{"compound": "monoclinic Ta2IrS6", "space_group": "C2/m", "method": "r2SCAN+rVV10", "mean net atomic charge of Ir from Bader analysis [e]": 0.28, "mean net atomic charge of Ta from Bader analysis [e]": 2.06, "mean net atomic charge of S from Bader analysis [e]": -0.73}
{"compound": "ZrRh4Zn2In", "space_group": "P4/mmm", "method": "DFT-r2SCAN", "mean net atomic charge of Zr from Bader analysis [e]": 1.73, "mean net atomic charge of Rh from Bader analysis [e]": -0.77, "mean net atomic charge of Zn from Bader analysis [e]": 0.35, "mean net atomic charge of In from Bader analysis [e]": 0.68}
{"compound": "monoclinic diuranium pentoxide (U2O5)", "space_group": "C2/c", "method": "r2SCAN+U", "mean net atomic charge of U from Bader analysis [e]": 2.89, "mean net atomic charge of O from Bader analysis [e]": -1.16}
{"compound": "MgHf5Pd6", "space_group": "Immm", "method": "DFT-r2SCAN", "mean net atomic charge of Mg from Bader analysis [e]": 1.55, "mean net atomic charge of Hf from Bader analysis [e]": 1.66, "mean net atomic charge of Pd from Bader analysis [e]": -1.64}